{"compound": "Ga3Al2P4Sb", "space_group": "Imm2", "method": "PET-OMat-S (machine-learned potential)", "elastic Debye temperature θD [K]": 384.5}
{"compound": "La3YNi4O10", "space_group": "Pm", "method": "hybrid DFT (HSE06)", "elastic Debye temperature θD [K]": 432.8}